First-principles data

* Ag₂Co₃PdSb₆ (space group R3̄, no. 148): HSE12 calculated bandgap energy 0.00 eV